{"formula": "polar orthorhombic (Pca21) ZrO2 with Sc on 3.12% of the cation sites and Nb on 3.12% of the cation sites", "case": "stress-free, one quasi-random Zr30ScNbO64 cell", "xc": "r2SCAN+rVV10", "mean Born effective charge of Sc [e]": 4.09, "mean Born effective charge of Zr [e]": 5.38, "mean Born effective charge of Nb [e]": 6.28, "mean Born effective charge of O [e]": -2.69}
{"formula": "gas-phase reaction Rh(C5Me5)(chd) + H2 → RhH(chd) + C5Me5H", "case": "chd: 1,3-cyclohexadiene", "xc": "ωB97M(2)//PBE0-D3(BJ)", "remark": "not checked against measurements; the saddle lies below the separated products; oxidative addition wasn't searched", "activation enthalpy at 298 K (one step, from separated reactants) [kJ/mol]": 198.3}
{"formula": "gaseous CuCp2", "case": "name: bis(cyclopentadienyl)copper", "xc": "B2GP-PLYP-D3(BJ)//ωB97X-D3(BJ)", "remark": "not checked against measurements", "vertical ionization energy [eV]": 6.41, "adiabatic ionization energy (the cation is rearranged) [eV]": 5.57, "vertical electron affinity [eV]": 2.15, "anion vertical detachment energy (the anion is rearranged) [eV]": 3.12}
{"formula": "a-In-Zn-O (cation ratio In:Zn = 1:3)", "case": "O atom (bonded to 1 In and 3 Zn; 2.84 Å from the defect) at an O vacancy holding one H (charge +1; as H on metal; the missing O was bonded to 1 In and 3 Zn; nearest metals Zn at 1.9 Å, Zn at 2.0 Å, In at 2.3 Å, Zn at 2.4 Å and Zn at 3.1 Å)", "xc": "HSE06 on r2SCAN geometries", "remark": "such values missed their lab check; a learned potential made the glass", "quadrupole coupling C_Q of ¹⁷O [MHz]": -2.36}